Calculated properties

[r²SCAN] MnCo5Al6 in Cmmm, (100) surface: molecular NH3 adsorption energy (DFT, r2SCAN) = -0.90 eV